Computed values

Crystal, Symmetry, System, Theory, Calculated electronic band gap [eV], observed
WPt3Cu2, #123, -, r2SCAN meta-GGA, 0.00, -
InSbO3, #160, -, HSE06 hybrid DFT, 4.19, -
TiF, #166, under 3 GPa, DFT-LDA, 0.00, -
BeCd2O3, Imm2, on the lattice of BeZn2O3, r2SCAN meta-GGA, 1.21, -
Mg2CdZn3Te6, #156, +0.8% isotropic strain within the (0001) plane, mTASK, 2.51, -
double perovskite Sr2AlTaO6, Fm-3m, at 4 GPa, r2SCAN meta-GGA, 4.14, -
MgTiPdIn, #99, -, HSE06 hybrid DFT, 0.00, -
NbAuAl2, #123, -2% isotropic strain within the (100) plane, r2SCAN meta-GGA, 0.00, -
YHSSe, #11, -, RS-DDH, 2.83, -
YMn2Si2, Fmmm, -, PBEsol+SOC, 0.00, -
2H-WS2, P63/mmc, at 2 GPa, r2SCAN+rVV10, 1.00, WS2 (P63/mmc) at ambient pressure: band gap = 1.3 eV (approximate)
Tl2CdPbBr6, #146, -, BLYP, 2.01, -
Cd2ZnHgTe4, #6, -, HSE06 hybrid DFT, 1.14, -
Zr2TiGeO8, #44, -, TM, 2.29, -
Ba2SrCaCu, #123, at the lattice parameters of Ba2SrCaAg, HISS+SOC, 0.00, -
W3TaSi8, P4/mmm, -, HSE06 hybrid DFT, 0.00, -